Simulation summary

clean tungsten (110) versus OH-terminated amorphous SiO<sub>2</sub> (4.1 OH/nm²), initial uptake of (cyclopentadienyl)tris(dimethylamido)hafnium after the inhibitor iodoethane (100 Pa; a full layer wherever it stays), 10 Pa precursor partial pressure
functional: transition-state theory on r2SCAN+rVV10 (no better than guessing on published processes)
remark: this method missed its lab check on sticking probabilities; first steps on ideal surfaces, not a film's selectivity; one patch of a glass that a learned potential made; the slab has a lower form; this approach missed its lab check on selectivity; uptake on W(110) is rough
log10 of the uptake rate ratio of W(110) to SiO<sub>2</sub> at 150 °C: -10.7
log10 of the uptake rate ratio of W(110) to SiO<sub>2</sub> at 250 °C: -10.8
log10 of the uptake rate ratio of W(110) to SiO<sub>2</sub> at 350 °C: -10.8